Simulation summary

formula & symmetry & functional & cell volume per atom [A^3/atom] \\
\hline
SrBiO$_2$Cl & Cmcm & r²SCAN+rVV10 & 20 \\
β-germanium nitride & - & HSE06 & 12 \\